DFT results

We ran PET-OMat-S (machine-learned potential) on SiTiN (Pmn21) and found that its ΔH_f is -0.54 eV atom⁻¹.